Task: estimate the DFT-r2SCAN result for Cr2Nb3N6 (P63/mcm).
Answer: maximum local magnetic moment 2.21 Bohr magnetons, Js 0.36 T, magnitude of the spin polarisation P at the Fermi energy 53 % and ferromagnetic stabilization energy relative to the lowest competing magnetic order 73 meV per magnetic atom